## La₄Ti₅O₂S₁₂ in Amm2, orthorhombic
r2SCAN results
calculated band gap: 0.15 eV

## ZrNb₂Co in P2₁/m, monoclinic
r2SCAN results
calculated band gap: 0.00 eV

## ZrRu5Al4 in P4/mmm
r2SCAN results
calculated band gap: 0.00 eV

## LaBr₂F in R3m, rhombohedral
r2SCAN+rVV10 results
calculated band gap: 4.07 eV

## La2YSb3 in Immm
HSE06 results
calculated band gap: 0.00 eV

## Cu2NiSi in I-4m2
r2SCAN results
calculated band gap: 0.00 eV

## Mg6Pb2Ge in Immm
HSE06 results
calculated band gap: 0.26 eV

## C₆H₁₀BF₄N₃O₂ in P2₁, monoclinic
r2SCAN+rVV10 results
calculated band gap: 4.93 eV

## CsRb₃Os₂O₈ in P3̄m1, trigonal
HSE06 results
calculated band gap: 2.52 eV

## Y₂RhPtIn₄ in Amm2, orthorhombic
r2SCAN results
calculated band gap: 0.00 eV

## La₂YGaN in P4/mmm, tetragonal
r2SCAN results
calculated band gap: 0.00 eV

## ZnMnSnS₄ in Imma, orthorhombic
HSE06 results
calculated band gap: 0.69 eV

## Ni₃OF₅ in P1, triclinic
r2SCAN+U results
calculated band gap: 1.38 eV

## FeRh6Pt2 in P42/mnm
r2SCAN results
calculated band gap: 0.00 eV

## Sr2Zr3O8 in C2/m
GW (G₀W₀@r2SCAN) results
calculated band gap: 6.29 eV

## CsBiCdBr₆ in P312, trigonal
HSE06 results
calculated band gap: 4.40 eV

## cubic molybdenum hexafluoride in Im3̄m, cubic
HSE06 results
calculated band gap: 6.08 eV

## GaAlBi2 in I-42d
HSE06 results
calculated band gap: 0.00 eV

## MnHfF₆ in C2/m, monoclinic
r2SCAN+U+rVV10 results
calculated band gap: 4.57 eV

## CoNbO₄ in C2/m, monoclinic
GW (G₀W₀@r2SCAN) results
calculated band gap: 1.84 eV

## BaCdOSe in P63mc
HSE06 results
calculated band gap: 2.66 eV

## SrMnSi in P4/nmm, tetragonal
HSE06 results
calculated band gap: 0.16 eV

## TiRh₂P₁₂ in C2/c, monoclinic
HSE06 results
calculated band gap: 0.00 eV

## CrPt6Al in P4/mmm
r2SCAN results
calculated band gap: 0.00 eV